First-principles data

| Formula | Symmetry | Theory | Result |
|---|---|---|---|
| Zr2TaC3 | No. 62 | r²SCAN | stiffness coefficient c11 527 GPa; stiffness coefficient c12 118 GPa; stiffness coefficient c13 149 GPa; stiffness coefficient c22 560 GPa; stiffness coefficient c23 117 GPa; stiffness coefficient c33 530 GPa |
| CaBi2O4 | No. 8 | r2SCAN shifted to the HSE06 gap + SOC | n(0) 2.35; high-frequency dielectric constant ε∞ 5.51; index of refraction at 589 nm 2.54; zero-frequency electronic birefringence Δn(0) 0.075; Δn(589 nm) 0.124; direct absorption edge (α = 1 μm⁻¹) 2.56 eV |
| AgIr4S8 | No. 12 | r²SCAN | stiffness coefficient c44 46.6 GPa; stiffness coefficient c55 58.2 GPa; stiffness coefficient c66 53.4 GPa; stiffness coefficient c15 -0.5 GPa; stiffness coefficient c25 -5.2 GPa; stiffness coefficient c35 0.0 GPa |
| Nb2MnFe | No. 225 | r²SCAN | DOS(EF) 0.65 per eV per atom |
| AcBiSnO6 | P-31c | r²SCAN | E(VB) − E(VB−1) 0.00 eV |
| Mg3Au7 | No. 12 | r²SCAN | V/N 17 Å³ per atom |
| Cs2Hg2UCl6 | C2/m | r2SCAN+rVV10 | V/N 34 Å³ per atom |
| Ti2RhIr | No. 65 | r²SCAN | (ρλ)_max (worst transport axis) 8.42 ×10⁻¹⁶ Ω m² |
| BaThSb2 | R-3m | r2SCAN+rVV10 | hole effective mass in the ab plane 0.35 m_0; hole mass parallel to the c-axis 0.65 m_0 |
| Ca2CoCu3Ge4 | No. 115 | r²SCAN | n(Co 3d) per atom summed over filled states 7.8; occupied Co 3d band center relative to the Fermi level -2.46 eV; n(Cu 3d) per atom summed over filled states 9.7; occupied Cu 3d band center relative to the Fermi level -3.58 eV; n(Ge 4s) per atom summed over filled states 1.6; occupied Ge 4s band center relative to the Fermi level -8.73 eV |
| Cu2AuSn | No. 40 | r²SCAN | principal component of the electric field gradient at the tin site 6.95 ×10²¹ V/m²; tin electric field gradient (EFG) asymmetry parameter 0.12 |
| ordered Rb0.5K0.5TlI2 | No. 10 | HSE | computed electronic band gap 3.8 eV |
| C15H9NO6 | P21/m | r2SCAN+rVV10 | distance to the convex hull 413 meV per atom; E_coh 5.29 eV/atom; ρ 1.55 g/cm3 |
| Cs2Rb2ZnBi2 | No. 166 | r2SCAN+rVV10 | Rb quadrupolar coupling constant CQ (absolute value) 15.4 MHz; highest-frequency Rb NQR line 7.71 MHz; principal component of the electric field gradient at the zinc site -13.4 ×10²¹ V/m²; zinc electric field gradient (EFG) asymmetry parameter 0.00; Zn quadrupolar coupling constant CQ (absolute value) 39.4 MHz; highest-frequency Zn NQR line 11.8 MHz |
| PaTl2Po3 | No. 12 | r2SCAN+rVV10 | magnetic moment per atom 0.2 μB/atom |
| GaCrMoO6 | No. 102 | r2SCAN+U | distance to the convex hull 45 meV per atom; ρ 5.60 g/cm3 |